Simulation summary

HSE06@PBE predicts that a (11-20)-oriented trigonal AlBN2 surface [#156] (4.3 Å film) has a calculated direct band gap of 3.232 eV.
PBE predicts that a (1 1 0)-oriented 3C-SiC surface [#216] (7.7 Å film, hydrogen-capped) has a calculated direct band gap of 2.176 eV. In experiments on bulk SiC (3C, F-43m), the smallest direct gap is 5.8 eV (X5v-X1c critical point transition, assigned with band calculation, reflectivity).